At the transition-state theory on ωB97M-V//r2SCAN+rVV10 level, the reaction Ru(tmm)(CO)3 → RuC7H6O3* (in which the surface's O-H bond parts; Ru(tmm)(CO)3 = tricarbonyl(trimethylenemethane)ruthenium) at a full inhibitor layer of (dimethylamino)trimethylsilane (bound by SiMe3(NMe2) + H* → SiC3H9* + C2H7N; 3.1 per nm²), less one molecule per cell, on surface-hydroxylated ($\bar{1}$11)-oriented monoclinic HfO$_{2}$ carrying 2.3 terminally bound and 2.3 bridged OH per nm² (supercell area 1.31 nm², p$_{gas}$ = 10 Pa) (remark: not checked against measurements; the reference layer relaxed to a lower form; with estimated vibrations) shows a Arrhenius activation energy of the reaction from the adsorbed state (250 °C) of 1.09 eV, a log10 of the rate constant of the reaction from the adsorbed state in s⁻¹ (250 °C) of 2.6, a log10 of the reverse rate constant in s⁻¹ (250 °C) of 4.6 and a log10 of the forward rate per site in s⁻¹, ignoring the reverse reaction (250 °C) of -6.1.

According to transition-state theory on r2SCAN+rVV10, the reaction F* + MoOCl4 → Cl* + MoOFCl3 on amorphous SiO$_{2}$ with 4.1 × 10¹⁴ F atoms/cm² (supercell area 1.45 nm², p$_{gas}$ = 10 Pa) (remark: this method missed its lab check on sticking probabilities; a higher saddle may lie on the way; one patch of a glass that a learned potential made; the slab has a lower form) has a Arrhenius activation energy of the reaction from the adsorbed state (250 °C) of 1.26 eV, a log10 of the prefactor of the reaction from the adsorbed state in s⁻¹ (250 °C) of 12.1, a log10 of the rate constant of the reaction from the adsorbed state in s⁻¹ (250 °C) of -0.1, a log10 of the reverse rate constant in s⁻¹ (250 °C) of 6.5 and a log10 of the reaction probability per collision (250 °C) of -11.4.

According to transition-state theory on rev-vdW-DF2//r2SCAN+rVV10, the reaction Ru(tmm)(CO)3 → Ru(tmm)(CO)2* + CO* (Ru(tmm)(CO)3 = tricarbonyl(trimethylenemethane)ruthenium) at a full inhibitor layer of pinacolborane (bound by HBpin → HBpin*; 2.2 per nm²) on TiN (100), bare (supercell area 1.78 nm², p$_{gas}$ = 10 Pa) (remark: not checked against measurements; from a constrained structure, not a true saddle; with estimated vibrations) has a Arrhenius activation energy of the reaction from the adsorbed state (250 °C) of 1.31 eV, a log10 of the rate constant of the reaction from the adsorbed state in s⁻¹ (250 °C) of -1.3, a log10 of the reverse rate constant in s⁻¹ (250 °C) of 7.4 and a log10 of the forward rate per site in s⁻¹, ignoring the reverse reaction (250 °C) of -12.6.